DFT results

| Formula | Space group | Theory | ΔHf [eV/atom] |
|---|---|---|---|
| Pb2CdO2Br2 | C2/m | r2SCAN+rVV10 | -1.27 |